Compound & Case & Functional & Remark & Workfunction [eV] \\
\hline
HfSeTe & sheet & r2SCAN & - & 4.8 \\
ReSeTe & two-dimensional (2D) nanosheet & LDA & - & 3.9 \\
MoS$_{2}$ & two-dimensional (2D) nanosheet, +1% biaxial strain in its plane & PBEsol & - & 5.8 \\
NbSeTe & two-dimensional (2D) nanosheet & LDA & - & 4.9 \\
MnGaAlS$_{4}$ & two-dimensional (2D) nanosheet, on the lattice of MnGaAlSe4 & PBEsol & doubtful & 4.1 \\
WVTe$_{4}$ & two-dimensional (2D) nanosheet, on the lattice of WMoTe4 & r2SCAN & doubtful & 5.0 \\
Hf$_{3}$VSe$_{8}$ & two-dimensional (2D) nanosheet, +1.6% biaxial strain in its plane & revPBE & doubtful & 5.2 \\
MoReS$_{4}$ & two-dimensional (2D) nanosheet & PBE & - & 4.3 \\
SnSeTe & two-dimensional (2D) nanosheet & PBE & doubtful & 5.0 \\
Pt$_{3}$Ge$_{5}$S$_{3}$Se$_{5}$ & two-dimensional (2D) nanosheet & HSEsol & doubtful: this k-mesh is coarse for a metal & 4.4 \\
PbHfNP & two-dimensional (2D) nanosheet, -3% biaxial strain in its plane & PBE & doubtful & 5.1 \\
SrSbSe$_{2}$H & two-dimensional (2D) nanosheet, on the lattice of SrSbSe2F & PBE & - & 4.7 \\
NbWS4 & sheet, -1% uniaxial strain in its plane, at right angles to a shortest lattice vector & PBE & - & 5.9 \\
MoReSe$_{4}$ & two-dimensional (2D) nanosheet, +0.8% uniaxial strain in its plane, at right angles to a shortest lattice vector & PBEsol & - & 4.4 \\
ZrSnS$_{2}$Se$_{2}$ & two-dimensional (2D) nanosheet, -3% biaxial strain in its plane & PBEsol & doubtful & 5.8 \\
TiVS$_{4}$ & two-dimensional (2D) nanosheet & HSE06 & doubtful: this k-mesh is coarse for a metal & 5.9 \\
TiSSe & sheet, on the lattice of MoSSe & PBEsol & - & 5.7 \\
NbMoTe$_{4}$ & two-dimensional (2D) nanosheet, +0.5% biaxial strain in its plane & PBEsol & - & 4.9 \\
CoFePBr & two-dimensional (2D) nanosheet, on the lattice of MnFePBr & PBEsol & doubtful & 5.5 \\
TiSeTe & two-dimensional (2D) nanosheet, on the lattice of HfSeTe & PBEsol & doubtful & 5.0 \\
ZrSnSe$_{4}$ & two-dimensional (2D) nanosheet, +1.5% biaxial strain in its plane & PBE & - & 6.0 \\
MoTaS$_{2}$Te$_{2}$ & two-dimensional (2D) nanosheet & PBE & doubtful & 4.8 \\
VS2 & sheet & PBEsol & - & 5.5 \\
Ga$_{2}$Se$_{2}$Te & two-dimensional (2D) nanosheet & PBE & doubtful & 5.0 \\